Simulation summary

r2SCAN gives Pd3Cu2Au4 in C2/m an ε1 at 633 nm of -7.9 and a dielectric loss factor ε″ at 633 nm wavelength of 16.
r²SCAN+U predicts that Eu2VO4 in C2/m has an ε1 at 633 nm of 3.1 and a dielectric loss factor ε″ at 633 nm wavelength of 0.35.
r2SCAN gives La2Au4Zn3Ge in P-4m2 an ε1 at 633 nm of -9.3 and a dielectric loss factor ε″ at 633 nm wavelength of 22.
r2SCAN predicts that CoRhGa2 in P4/mmm has an ε1 at 633 nm of 1.8 and a dielectric loss factor ε″ at 633 nm wavelength of 16.
r2SCAN gives Ba6PtIn2O in Fm-3m an ε1 at 633 nm of 0.83 and a dielectric loss factor ε″ at 633 nm wavelength of 7.0.
r2SCAN predicts that Pt3B in P2221 has an ε1 at 633 nm of -5.1 and a dielectric loss factor ε″ at 633 nm wavelength of 21.
r2SCAN gives pentlandite-type Co8PdS8 an ε1 at 633 nm of 0.42 and a dielectric loss factor ε″ at 633 nm wavelength of 22.
r2SCAN gives TmZnAl in P63/mmc an ε1 at 633 nm of -5.2 and a dielectric loss factor ε″ at 633 nm wavelength of 12.
r2SCAN predicts that Tb2Ni3Si5 in Ibam has an ε1 at 633 nm of 3.7 and a dielectric loss factor ε″ at 633 nm wavelength of 18.
r2SCAN predicts that Pd2BiTe in Pbcm has an ε1 at 633 nm of -14 and a dielectric loss factor ε″ at 633 nm wavelength of 14.
r²SCAN+rVV10 predicts that TaS2 in R-3m has an ε1 at 633 nm of -1.2 and a dielectric loss factor ε″ at 633 nm wavelength of 8.0.
r2SCAN gives Mg3Rh3Zn2B in P-62m an ε1 at 633 nm of 3.2 and a dielectric loss factor ε″ at 633 nm wavelength of 20.
r²SCAN+rVV10 predicts that MgInBi2 in P4/mmm has an ε1 at 633 nm of -16 and a dielectric loss factor ε″ at 633 nm wavelength of 26.
r2SCAN gives LaPd7Bi2 in I4/mmm an ε1 at 633 nm of 2.6 and a dielectric loss factor ε″ at 633 nm wavelength of 23.
r2SCAN gives TiPdPtZn in F-43m an ε1 at 633 nm of -1.4 and a dielectric loss factor ε″ at 633 nm wavelength of 13.
r2SCAN gives MgPd4Zn2Ge in P4/mmm an ε1 at 633 nm of -8.1 and a dielectric loss factor ε″ at 633 nm wavelength of 7.4.